When CrSiO2F2 in Cmcm is calculated with r2SCAN+rVV10, the formation energy from the elements is -2.83 eV per atom.

When PaSiN3 in R-3c is calculated with r2SCAN meta-GGA, the formation energy from the elements is -1.34 eV per atom.

We ran r2SCAN+U on Cr2TeO6 in P42/mnm and found that its formation energy from the elements is -1.91 eV per atom.

When MgNiSi2 in C2221 is calculated with r2SCAN meta-GGA, the formation energy from the elements is -0.27 eV per atom.